Computed values

Ti3V2O11 (space group C2) / r2SCAN+U / net moment: 0.00 μB/atom